Calculated properties

Within diffusion Monte Carlo on cohesion (with LDA's fixed nodes), AlNaO₆Si₂ jadeite is found to have a cohesive energy E_coh from diffusion quantum Monte Carlo of 6.17 eV atom⁻¹. orthorhombic CuKO₂ [Cmcm] was studied in r²SCAN+U, where its shear modulus of elasticity equals 19 GPa and its E equals 49 GPa. α-PbO2-type GeO₂ was studied in r2SCAN, where its shear modulus of elasticity equals 148 GPa and its E equals 375 GPa. Measurements on GeO2 (amorphous, glass) find a Young's modulus of 43.3 GPa. Measurements on GeO2 (amorphous, vitreous) find a shear modulus of 18.1 GPa (298 K). Within r²SCAN+U, monoclinic Na₄O₃Zn [Cc] (non-spin-polarized) is found to have a cell volume per atom of 14.7 A^3/atom. Within the RPA on formation and cohesion (on r²SCAN's orbitals), NbNiAl [Imma] is found to have an atomisation energy per atom within the random phase approximation (RPA) of 5.28 eV atom⁻¹ and a RPA-calculated E_form of -0.464 eV atom⁻¹. orthorhombic NaCN₂H [Pbcm] was studied in r²SCAN+rVV10, where its crystallographic density D_x equals 1.89 g/cm³, its formation energy ΔE_cp relative to the most competing phases equals 45 meV atom⁻¹ and its E_coh equals 4.53 eV atom⁻¹. cubic ordered HgSe₀.₈₇₅S₀.₁₂₅ [F4̄3m] was studied in r²SCAN+rVV10, where its crystallographic density D_x equals 7.96 g/cm³, its formation energy ΔE_cp relative to the most competing phases equals 29 meV atom⁻¹, its E_coh equals 1.97 eV atom⁻¹ and its N(E_F) equals 0.01 per eV per atom. orthorhombic AlCuTa (101) [Amm2] was studied in r2SCAN, where its E_surf equals 2.52 J/m2. Within r2SCAN, tetragonal BaGdSb (001) [I4/mmm] is found to have an E_surf of 0.27 J/m2. Magnéli phase O₉V₅ was studied in r²SCAN+U+rVV10, where its shear modulus of elasticity equals 90 GPa and its E equals 235 GPa. Within r2SCAN, tetragonal Au₈Cd (211) [I4/mmm] (remark: perhaps lowered by a distortion) is found to have an E_surf of 0.91 J/m2. tetragonal CTiV [I4̄2d] was studied in r2SCAN, where its enthalpy of formation equals -0.63 eV atom⁻¹. rhombohedral CoV₈ [R3̄] was studied in r2SCAN, where its shear modulus of elasticity equals 44 GPa and its E equals 122 GPa. Within r²SCAN+U, calcite-type VBO3 [R-3c] is found to have a theoretical band-gap energy of 1.13 eV. tetragonal Hf₄Os₅Ta [P4/mmm] was studied in r2SCAN, where its enthalpy of formation equals -0.68 eV atom⁻¹. Within LAK, K2SiP2 [Ibam] is found to have an enthalpy of formation of -0.63 eV atom⁻¹. monoclinic Ge₂Se₃ [P2₁/c] (start: HSE06) was studied in G₀W₀@HSE06, where its lowest direct HSE06+G0W0 bandgap equals 1.60 eV and its excess of the smallest direct quasiparticle bandgap over the fundamental one in one-shot GW from HSE06 equals 0.11 eV. triclinic F₆PbV [P1̄] was studied in r2SCAN, where its cell volume per atom equals 15.0 A^3/atom. Within r²SCAN, harmonic, monoclinic CsHO₅Si₂ [C2/m] is found to have a lowest Γ-point optical phonon frequency (r2SCAN, negative if imaginary) of 36 cm-1, an ω_max(Γ) (r2SCAN, no LO-TO splitting) of 2098 cm-1, a r2SCAN minimum phonon frequency ω_min over cell-doubling modes (< 0 if imaginary) of 24 cm-1, a frequency of the leading phonon instability in r²SCAN (negative, 0 if no mode is unstable) of 0 cm-1, a maximum phonon wavenumber at the r2SCAN level of 2268 cm-1 and a mean phonon wavenumber at the r²SCAN level of 573 cm-1. Fe3H9S2O15 [P1] was studied in derived from the RPA on the spins' coupling (on r²SCAN+U's orbitals), where its RPA stabilisation of the most favourable antiparallel state with respect to the ferromagnet equals 64 meV per magnetic atom. Within r²SCAN+rVV10, monoclinic LaNiO₆RuSr [Pc] is found to have an enthalpy of formation of -2.38 eV atom⁻¹. tetragonal AlF₄Rb [P4/mbm] was studied in r2SCAN, where its shear modulus of elasticity equals 36 GPa and its E equals 88 GPa. Within r²SCAN+rVV10, cubic Bi₃In₄P [P4̄3m] is found to have a bulk modulus B_0 of 43 GPa. hexagonal In₃La₃Rh₂ [P6̄2m] was studied in r2SCAN, where its magnetization M equals 0.00 Bohr magnetons per atom. orthorhombic B₁₀Pr₂Rh [Pbam] was studied in r2SCAN (remark: 4f levels left out), where its theoretical band-gap energy equals 0.00 eV. Within time-dependent r²SCAN, cubic MoNb [Pm3̄m] is found to have a position of the main maximum of −Im(1/ε) in TD-DFT of 23.5 eV. Within r2SCAN, 1T-Se₂Zr [P3̄m1] is found to have a crystallographic density D_x of 5.13 g/cm³, a formation energy ΔE_cp relative to the most competing phases of -145 meV atom⁻¹ and an E_coh of 5.16 eV atom⁻¹. In the lab, it shows a density of 5.47 g/cm³ and a cohesive energy of 5.09 eV per atom (heats of formation). orthorhombic BrFeO [Pmmn] was studied in r²SCAN+U+rVV10, where its crystallographic density D_x equals 4.66 g/cm³ and its formation energy ΔE_cp relative to the most competing phases equals 16 meV atom⁻¹. The (101) surface of BaP8 [P-1] was studied in r2SCAN, where its E_surf equals 0.52 J/m2. monoclinic BCrF₅ [C2/c] was studied in r²SCAN+U, where its cell volume per atom equals 13.7 A^3/atom. RbCuO2 [Cmcm] was studied in r²SCAN+U, where its magnetization M equals 0.00 Bohr magnetons per atom. Sc5PS4 [Immm] was studied in r²SCAN, harmonic, where its lowest Γ-point optical phonon frequency (r2SCAN, negative if imaginary) equals 114 cm-1, its ω_max(Γ) (r2SCAN, no LO-TO splitting) equals 358 cm-1, its r2SCAN minimum phonon frequency ω_min over cell-doubling modes (< 0 if imaginary) equals 61 cm-1, its frequency of the leading phonon instability in r²SCAN (negative, 0 if no mode is unstable) equals 0 cm-1, its maximum phonon wavenumber at the r2SCAN level equals 359 cm-1 and its mean phonon wavenumber at the r²SCAN level equals 228 cm-1.